Simulation summary

pyrite iridium oxide; r2SCAN; density of electronic states g(E) within roughly 0.4 eV on either side of the Fermi level 0.614 states/eV per atom
barium gold aluminum silicide (Ba2Au2Al6Si3) (I4mm), substitutional Hg on the Al site (next to 1 Al and 4 Au), 1 of 12 replaced; r2SCAN+SOC; density of electronic states g(E) within roughly 0.4 eV on either side of the Fermi level 0.315 states/eV per atom